Q: What does HSE06 give for a complex of the O vacancy and a F dopant on an O site in monoclinic HfO<sub>2</sub> in P2<sub>1</sub>/c (on the O site with 4 Hf neighbours at a mean 2.20 Å and the O site with 3 Hf neighbours at a mean 2.08 Å, net spin 1 μB at charge +2 and 0 μB at charge +1, in a metastable form at charge +2) (remark: the pair isn't bound at some charges; the host also self-traps holes; such energies were too low in their lab check)?
A: The photon energy of vertical emission on hole capture at charge +1, if radiative is 2.41 eV and the vertical optical ionization energy, hole to the valence band, initial charge state +2 is 4.41 eV.

Q: What does r2SCAN give for an O dopant on a N site in β-Si<sub>3</sub>N<sub>4</sub> (on the N site with 3 Si neighbours at a mean 1.74 Å, net spin 1 μB at charge -2 and 0 μB at charge -3, in a metastable form at charge -2) (remark: it has rearranged away from the named sites; one charge is never the lowest (negative U); such energies were too low in their lab check)?
A: The E<sub>em</sub> for electron capture at q = -2 (vertical, if radiative) is 0.98 eV, the vertical photoionization energy for electron emission from charge state -3 is 2.83 eV, the photon energy of vertical emission on hole capture at charge -3, if radiative is 2.16 eV and the vertical optical ionization energy, hole to the valence band, initial charge state -2 is 4.01 eV.

Q: What does r2SCAN give for a Te dopant on an O site in monoclinic ZrO<sub>2</sub> in P2<sub>1</sub>/c (on the O site with 3 Zr neighbours at a mean 2.09 Å, net spin 0 μB at charge +8 and 1 μB at charge +7) (remark: it has rearranged away from the named sites; one charge is never the lowest (negative U); an unsure charge correction; such energies were too low in their lab check)?
A: The E<sub>em</sub> for electron capture at q = +8 (vertical, if radiative) is 1.19 eV.

Q: What does DD-r2SCAN give for a Mg dopant on a Si site in 4H-SiC in P6<sub>3</sub>mc (on the quasi-cubic site of Si, net spin 3 μB at charge +1 and 2 μB at charge 0) (remark: such values missed their lab check)?
A: The E<sub>em</sub> for electron capture at q = +1 (vertical, if radiative) is 2.69 eV, the vertical photoionization energy for electron emission from charge state 0 is 3.37 eV, the photon energy of vertical emission on hole capture at charge 0, if radiative is 0.13 eV and the vertical optical ionization energy, hole to the valence band, initial charge state +1 is 0.81 eV.